Calculated properties

At the GGA-PBEsol level, trigonal Ta2ZrV2N5 (No. 156) shows a lowest optical phonon at the zone centre (negative if imaginary) of 86.04 cm⁻¹, a resistivity from phonons at 300 K (in the basal plane) of 20.23 μΩ cm, a resistivity from phonons at 300 K (along c) of 179.8 μΩ cm, an electron-phonon coupling constant λ of 0.244 and an electrons' mean free path at 300 K of 14.36 nm. At the PET-OMat-S (machine-learned potential) level, orthorhombic HfTi2V6Mn3 (No. 71) (ε_biax = -2.4% in the (001) plane) shows a lowest optical phonon at the zone centre (negative if imaginary) of 128.3 cm⁻¹. According to SOGGA, Zr4CN2 (I-4m2) has a volume of 13.8 Å³/atom. According to GGA-PBEsol, tetragonal HfZrSc2Ga4Sb4 (No. 107) has a bulk modulus of 81 GPa. At the r²SCAN level, tetragonal MgZr2Rh3 (No. 123) (remark: doubtful) shows a phonon-limited resistivity at 300 K of 26.1 μΩ cm. According to MACE-MPA-0 (machine-learned potential), tetragonal PtPdSi4 (No. 123) has a lowest optical phonon at the zone centre (negative if imaginary) of 33.02 cm⁻¹. At the HSE06+BSE level, trigonal RbScGeBr6 (No. 149) shows a binding energy of the lowest direct exciton of 1.045 eV, an energy of the lowest bright exciton of 2.832 eV and a refractive index at 589 nm with excitons of 2.268. According to r²SCAN, monoclinic In5GaAsPSb4 (No. 8) has a formation energy of -0.26 eV/atom.